First-principles data

When a neutral hydrogen interstitial defect (H$_\text{i}$) in NiAs-type NiTe (32-atom cell) is calculated with DFT-r2SCAN, the density of states within about 0.4 eV of the Fermi level is 0.564 states/eV per atom.